According to r2SCAN+U, Mn2FeSbO6 (space group P21/c) has a specific heat at constant volume at 298 K of 0.509 kJ/(kg K). At the r2SCAN level, In₄GeS₄ (space group Pa-3, no. 205) shows a specific heat at constant volume at 298 K of 0.315 kJ/(kg K). According to r2SCAN+U, YCo₃O₆ (space group C2/m, no. 12) has a specific heat at constant volume at 298 K of 0.475 kJ/(kg K). At the r2SCAN+U level, MgV4O10 (space group P-1) shows a specific heat at constant volume at 298 K of 0.689 kJ/(kg K). According to r2SCAN, SrSbF7 (space group P-1) has a specific heat at constant volume at 298 K of 0.544 kJ/(kg K). According to r2SCAN, BaAu₂GeS₄ (space group C222₁, no. 20) has a specific heat at constant volume at 298 K of 0.250 kJ/(kg K). According to r2SCAN+U, Ca₂V₃O₈ (space group C2/m, no. 12) has a specific heat at constant volume at 298 K of 0.674 kJ/(kg K). At the r2SCAN level, CuAu-ordered GaAlN₂ (space group P-4m2, no. 115) shows a specific heat at constant volume at 298 K of 0.518 kJ/(kg K).